Compound & Space group & Case & Theory & Remark & Result \\
\hline
In$_{5}$C$_{3}$N & No. 186 & - & PET-MAD-S 1.6+D3(BJ) (machine-learned potential) & - & isotropic shear modulus μ (Hill approximation) 56.36 GPa; Hill-averaged Young's modulus 144.5 GPa; second-order elastic constant C$_{11}$ 204.2 GPa; second-order elastic constant C$_{12}$ 93.20 GPa; second-order elastic constant C$_{13}$ 59.61 GPa; second-order elastic constant C$_{33}$ 171.0 GPa \\
Zr$_{2}$SbP & No. 194 & - & N12 & - & calculated bandgap 0.00 eV \\
SrPb$_{2}$Br$_{6}$ & No. 166 & - & hybrid DFT (HSE06) & - & electron band mass 0.47 m_e \\
RbHg4Bi3 & P4/mmm & - & DFT (LDA) & doubtful & D(E) averaged from about 0.2 eV below to about 0.2 eV above E$_{F}$ 0.436 states/eV per atom \\
HfZr2O & C2 & - & optB88-vdW & - & calculated bandgap 0.00 eV \\
Ba$_{6}$SnO$_{8}$ & No. 225 & +3% biaxial strain in the (001) plane, other dimensions held & hybrid DFT (HSE06) & - & calculated bandgap 2.79 eV \\
SrGeTe$_{2}$ & No. 123 & on the lattice of CaGeTe2 & DFT (r2SCAN) & - & nearest-neighbor distance averaged over all atoms 3.103 Å; mean bond length between the Sr site and its 6 nearest neighbours 3.104 Å \\
Cu$_{2}$Al$_{2}$Se$_{2}$TeS & No. 1 & - & DFT (PBEsol) & - & calculated bandgap 0.95 eV \\
SrScAgTe3 & C2/m & - & DFT (LDA) & doubtful: it includes the strain energy of another functional's geometry & E$_{f}$ -1.05 eV/atom \\
TiC & P63/mmc & at 6 GPa & SCAN & - & calculated bandgap 0.00 eV \\
Xe & No. 229 & +2.4% shear strain between [001] and [110] & HSE06+D3 & doubtful & reciprocal of the direction-averaged inverse hole effective mass 2.059 m_e \\
SrSnO$_{3}$ & No. 74 & +2% biaxial strain in the (100) plane & hybrid DFT (HSE06) & - & strong optical absorption onset E$_{onset}$ at 10 μm⁻¹ 4.596 eV; power reflection coefficient at 589 nm 9.851 %; real refractive index (589 nm) 1.915; optical extinction coefficient at a wavelength of 589 nm 0.000; real refractive index (193 nm) 2.096; optical extinction coefficient at a wavelength of 193 nm 0.265 \\
CaMgHg2Al2 & P-3m1 & - & hybrid DFT (HSE06) & - & D(E) averaged from about 0.2 eV below to about 0.2 eV above E$_{F}$ 0.261 states/eV per atom \\
TlPbSbBr$_{6}$ & No. 149 & - & SCAN+rVV10 & - & atomic volume 37.1 Å^3/atom \\
Na$_{2}$HCl & No. 123 & - & DFT (r2SCAN) & - & atomic volume 19.2 Å^3/atom \\
V$_{2}$MoGe & No. 40 & on the lattice of V2MoSi & DFT (r2SCAN) & - & nearest-neighbor distance averaged over all atoms 2.432 Å; mean bond length between the Ge site and its 12 nearest neighbours 2.656 Å \\
TiNb4 & C2/m & +1.6% uniaxial strain along [100], other dimensions held & hybrid DFT (HSE06) & - & D(E) averaged from about 0.2 eV below to about 0.2 eV above E$_{F}$ 1.005 states/eV per atom; energy difference ΔE with respect to the unstrained lattice 3.162 meV per atom; uniaxial stress (tension positive) 3.695 GPa \\
Mg$_{3}$HgZn$_{2}$S$_{6}$ & No. 1 & P1 order with 50% unlike pairs & DFT (r2SCAN) & - & reciprocal of the direction-averaged inverse hole effective mass 0.667 m_e \\
RbF$_{5}$ & No. 141 & - & optB88-vdW & - & electron band mass 0.40 m_e \\
K$_{2}$VI$_{5}$Br & No. 107 & - & DFT (r2SCAN) & - & magnetic moment per atom 0.11 μB/atom \\
WTi$_{2}$Si$_{2}$C$_{5}$ & No. 160 & at 10 GPa & DFT (r2SCAN) & - & volume change -4.426 % \\
CoPdB$_{2}$ & No. 14 & -2% uniaxial strain along [010] & DFT (PBEsol) & - & maximum distance from B to its first-shell neighbors 1.830 Å; average lateral strain 0.904 % \\
Na$_{2}$LiFeH$_{6}$ & No. 225 & - & PET-OMat-S (machine-learned potential) & - & longitudinal sound velocity v$_{l}$ (polycrystalline) 6.030 km/s; polycrystalline transverse sound velocity 3.573 km/s; elastic Debye temperature θ$_{D}$ 562.2 K \\
BaRh2Sn & P63/mmc & -2% biaxial strain in the (10-10) plane & DFT (r2SCAN) & - & D(E) averaged from about 0.2 eV below to about 0.2 eV above E$_{F}$ 0.614 states/eV per atom; energy difference ΔE with respect to the unstrained lattice 7.388 meV per atom; half-trace of the in-plane stress tensor (compression negative) -2.473 GPa \\
RuPd5 & C2/m & - & DFT (r2SCAN) & - & shortest Pd–neighbor distance in the first coordination shell 2.687 Å; maximum distance from Pd to its first-shell neighbors 2.782 Å \\
BeCuGaSe$_{3}$ & No. 1 & Cm order with 71% unlike pairs & DFT (PBEsol) & doubtful: it relaxed to a cell whose proportions differ from the given one's by over 8% & atomic volume 20.0 Å^3/atom \\
LaCoGe & No. 129 & -0.75% biaxial strain in the (001) plane & PBEsol+DMFT & - & largest persistent d-electron local moment in the paramagnet 0.391 Bohr magnetons; largest instantaneous d-shell moment m$_{inst}$ 1.459 Bohr magnetons; effective mass enhancement 1.676 \\
BeCu$_{2}$PbTe$_{4}$ & No. 82 & - & DFT (r2SCAN) & - & atomic volume 27.9 Å^3/atom \\
Ru$_{7}$Rh$_{2}$Ni & No. 156 & -1.5% biaxial strain in the (0001) plane & DFT (r2SCAN) & - & atomic volume 13.0 Å^3/atom \\
CdSn$_{4}$Se$_{5}$ & No. 87 & -0.75% biaxial strain in the (001) plane & DFT (r2SCAN) & doubtful: the cells may differ in a second way, such as a distortion that only some of them made, so their differences needn't come from the stated change & energy difference ΔE with respect to the unstrained lattice -0.434 meV per atom; half-trace of the in-plane stress tensor (compression negative) -0.990 GPa \\
Hf$_{3}$ZrPd$_{4}$Ge$_{4}$ & No. 6 & -0.5% biaxial strain in the (001) plane & hybrid DFT (HSE06) & - & energy difference ΔE with respect to the unstrained lattice 0.800 meV per atom; half-trace of the in-plane stress tensor (compression negative) -1.516 GPa \\
In$_{6}$Al$_{2}$O & No. 225 & - & DFT (PBEsol) & - & atomic volume 22.2 Å^3/atom \\